Computed values

2H-GaP, at 1.5 GPa; rev-vdW-DF2; enthalpy relative to the P63/mmc phase -495.9 meV/atom
cubic NaS in Pm3̄m, cubic, at 6 GPa; PBEsol (remark: doubtful: it includes the strain energy of another functional's geometry); enthalpy relative to the P63/mmc phase 270.1 meV/atom
cubic HfN in F4̄3m, cubic, at 5 GPa; LDA (remark: doubtful: it includes the strain energy of another functional's geometry); enthalpy relative to the P63/mmc phase 454.6 meV/atom